Computed values

Q: What does r²SCAN+rVV10 give for Fe$_2$Se$_5$Sn in No. 14?
A: The density is 6.78 g/cm3, the energy relative to competing phases is 84 meV/atom and the cohesive energy (E$_{coh}$) is 3.67 eV/atom.

Experimentally, CoS (phase not stated) has a density of 5.45 g/cm³ (described as amorphous powder).
Task: estimate the PBEsol result for CoS in No. 216.
Answer: density 5.18 g/cm3, energy relative to competing phases 191 meV/atom and total density of states (TDOS) at E$_F$ 1.05 per eV per atom

Q: What does r2SCAN give for LiAlTe2 in I-42d?
A: The density is 3.98 g/cm3 and the cohesive energy (E$_{coh}$) is 3.28 eV/atom.

Task: estimate the r2SCAN result for C$_2$SbZr$_3$ in No. 194.
Answer: density 7.11 g/cm3, energy relative to competing phases -13 meV/atom, cohesive energy (E$_{coh}$) 6.75 eV/atom and total density of states (TDOS) at E$_F$ 0.36 per eV per atom

Task: estimate the r²SCAN+rVV10 result for CuGeSbTe in R-3m.
Answer: density 6.05 g/cm3, energy relative to competing phases 119 meV/atom, cohesive energy (E$_{coh}$) 3.31 eV/atom and total density of states (TDOS) at E$_F$ 0.24 per eV per atom

Task: estimate the r2SCAN result for CaFeO$_{12}$Si$_4$Sr$_2$ in No. 5.
Answer: density 3.87 g/cm3, energy relative to competing phases 39 meV/atom and cohesive energy (E$_{coh}$) 6.15 eV/atom

Task: estimate the r2SCAN result for CPt$_2$Ti$_2$ in No. 164.
Answer: density 12.25 g/cm3, energy relative to competing phases 155 meV/atom, cohesive energy (E$_{coh}$) 6.50 eV/atom and total density of states (TDOS) at E$_F$ 0.57 per eV per atom

Q: What does r2SCAN give for YAl2BO6 in P21/c?
A: The density is 4.31 g/cm3, the energy relative to competing phases is 74 meV/atom and the cohesive energy (E$_{coh}$) is 6.72 eV/atom.

Q: What does HSEsol give for Ba$_{15}$EuNi$_{16}$O$_{32}$ in No. 6?
A: The density is 6.08 g/cm3 and the energy relative to competing phases is 14 meV/atom.

Task: estimate the r2SCAN result for CrP$_2$ in No. 36.
Answer: density 4.93 g/cm3, energy relative to competing phases 98 meV/atom, cohesive energy (E$_{coh}$) 3.75 eV/atom and total density of states (TDOS) at E$_F$ 0.08 per eV per atom

Task: estimate the r2SCAN result for BiGa$_4$In$_{12}$P$_{15}$ in No. 217.
Answer: density 4.84 g/cm3, energy relative to competing phases 24 meV/atom and cohesive energy (E$_{coh}$) 3.29 eV/atom

Task: estimate the r2SCAN result for Al$_8$Co$_8$NaSr$_2$ in No. 123.
Answer: density 4.66 g/cm3, energy relative to competing phases 120 meV/atom, cohesive energy (E$_{coh}$) 4.08 eV/atom and total density of states (TDOS) at E$_F$ 0.35 per eV per atom

Q: What does r²SCAN+D4 give for Al$_4$HfS$_8$ in No. 10?
A: The density is 3.20 g/cm3 and the energy relative to competing phases is 88 meV/atom.

Task: estimate the r²SCAN+U result for VP2O7 in I212121.
Answer: density 2.90 g/cm3 and energy relative to competing phases 29 meV/atom

Task: estimate the r2SCAN result for Be$_5$Cu$_{15}$Mg$_{13}$ in No. 8.
Answer: density 4.64 g/cm3, energy relative to competing phases 36 meV/atom, cohesive energy (E$_{coh}$) 3.11 eV/atom and total density of states (TDOS) at E$_F$ 0.30 per eV per atom

Q: What does r2SCAN give for AlTiW$_2$ in No. 225?
A: The density is 11.87 g/cm3, the energy relative to competing phases is 462 meV/atom, the cohesive energy (E$_{coh}$) is 5.82 eV/atom and the total density of states (TDOS) at E$_F$ is 1.45 per eV per atom.

Q: What does r2SCAN give for Au$_2$Ba$_2$Pt in No. 64?
A: The density is 10.49 g/cm3, the energy relative to competing phases is 126 meV/atom, the cohesive energy (E$_{coh}$) is 4.04 eV/atom and the total density of states (TDOS) at E$_F$ is 0.50 per eV per atom.

Task: estimate the r2SCAN result for La$_3$Ni$_4$Sm in No. 156.
Answer: density 6.53 g/cm3, energy relative to competing phases 36 meV/atom and total density of states (TDOS) at E$_F$ 1.10 per eV per atom

Q: What does r²SCAN+rVV10 give for ZnSnBiSb in R3m?
A: The density is 6.58 g/cm3, the energy relative to competing phases is 84 meV/atom, the cohesive energy (E$_{coh}$) is 2.58 eV/atom and the total density of states (TDOS) at E$_F$ is 0.15 per eV per atom.

Task: estimate the r2SCAN result for N$_{32}$Si$_{21}$Sr$_7$ in No. 8.
Answer: density 3.78 g/cm3, energy relative to competing phases 26 meV/atom and cohesive energy (E$_{coh}$) 5.74 eV/atom

Task: estimate the r²SCAN+rVV10 result for As$_2$CdN$_2$Th$_2$Zn in No. 49.
Answer: density 8.75 g/cm3, energy relative to competing phases 5 meV/atom and cohesive energy (E$_{coh}$) 5.23 eV/atom

Q: What does r²SCAN+rVV10 give for As$_6$Na$_2$Si$_7$ in No. 11?
A: The density is 3.35 g/cm3, the energy relative to competing phases is 14 meV/atom and the cohesive energy (E$_{coh}$) is 3.85 eV/atom.

Task: estimate the r²SCAN+U result for Ba7Cu4Ir4SbO24 in P1.
Answer: density 7.71 g/cm3 and energy relative to competing phases 72 meV/atom

When GeO3Sr (P-1) is measured, the density is 4.47 g/cm³ (triclinic, direct density measurement).
Task: estimate the r2SCAN result for GeO$_3$Sr in No. 2.
Answer: density 4.59 g/cm3, energy relative to competing phases -40 meV/atom and cohesive energy (E$_{coh}$) 5.36 eV/atom